Computed values

rhombohedral Ba2 Bi1 Ca1 O6 [R-3, rhombohedral], (11-20) surface plane, 12.3 Å film by HISS → work function 6.9 eV
trigonal Au1 Bi1 In1 Ni3 [P3m1, trigonal], (11-20) surface plane, 6.6 Å film by r2SCAN+rVV10 → work function 4.5 eV
monoclinic Nb4 W3 [Cm, monoclinic], (010) surface plane, 8.0 Å film by r2SCAN+SOC → work function 3.8 eV
tetragonal Fe1 Pd4 [I4/m, tetragonal], (110) surface plane, 12.9 Å film by GGA-PBEsol → work function 4.7 eV
monoclinic Ca2 Pd3 Sb2 [C2/m, monoclinic], (100) surface plane, 5.0 Å film by HSE → work function 3.7 eV
rhombohedral SnTe2 (tin ditelluride) [R-3m, rhombohedral], atomically thin sheet, 2 layers by SCAN+rVV10 → work function 5.0 eV
tetragonal Au2 Np1 Si2 [I4/mmm, tetragonal], (100) surface plane, 8.3 Å film by DFT-LDA → work function 4.5 eV
Au1 Pt2 Sn4, slab cut parallel to the (0001) plane, about 9 Å thick (on the ordered crystal's own axes), with Ge for the outermost Sn by r²SCAN → work function 4.6 eV
orthorhombic B1 Pt1 V1 [Cmcm, orthorhombic], (100) surface plane, 9.3 Å film by r²SCAN → work function 4.8 eV
tetragonal Ni8 P1 [I4/mmm, tetragonal], (100) surface plane, 10.9 Å film by r²SCAN (remark: doubtful) → work function 4.4 eV
Sc5Fe [C2/m], (100) surface, 20.4 Å film by HSE → work function 3.1 eV
orthorhombic Co2 In4 Sc5 [Pbam, orthorhombic], (100) surface plane, 11.2 Å film by SG4 → work function 3.5 eV
cubic F6 Na1 Re1 [Fm-3m, cubic], (001) surface plane, 12.6 Å film by r²SCAN (remark: doubtful: the run may have ended in a false, metastable or unconverged electronic or spin state) → work function 6.2 eV
HfZr2Se3Te3, As substituting for Te (site 3 of 3) in a sheet, 1 in 9 by vdW-DF3-opt2 (remark: doubtful) → work function 5.4 eV
hexagonal BaSi2 (barium disilicide) [P6/mmm, hexagonal], (10-11) surface plane, 17.3 Å film by GGA-PBEsol → work function 3.2 eV
orthorhombic ordered Sb2Se1.5Te1.5 [Immm, orthorhombic], (010) surface plane, 6.0 Å film by GGA-PBEsol → work function 4.0 eV
TaNb2W3 [P4/mmm], (110) surface, 6.8 Å film by HSE → work function 4.8 eV
tetragonal Co2 Rb1 Se2 [I4/mmm, tetragonal], (101) surface plane, 11.0 Å film by r²SCAN (remark: doubtful) → work function 3.7 eV
monoclinic Al5 Ti2 [C2/m, monoclinic], (100) surface plane, 11.3 Å film by HSE → work function 3.7 eV
rhombohedral Ga4 Ni3 Sr3 [R3m, rhombohedral], (11-20) surface plane, 15.4 Å film by GGA-PBEsol → work function 3.0 eV
rhombohedral La1 Rh1 Sr2 [R3m, rhombohedral], (11-20) surface plane, 4.1 Å film by HSE03 (remark: doubtful: the cells may differ in a second way, such as a distortion that only some of them made, so their differences needn't come from the stated change) → work function 2.4 eV
tetragonal Pt1 Rh1 [P4/nmm, tetragonal], (101) surface plane, 10.2 Å film by GGA-PBEsol → work function 5.3 eV
trigonal Co1 Cu1 Ir1 Rh1 [P3m1, trigonal], (11-20) surface plane, 6.6 Å film by r²SCAN (remark: doubtful) → work function 4.5 eV
hexagonal Li2 Nb1 Se4 V1 [P-6m2, hexagonal], (11-20) surface plane, 6.8 Å film by vdW-DF3-opt1 → work function 4.6 eV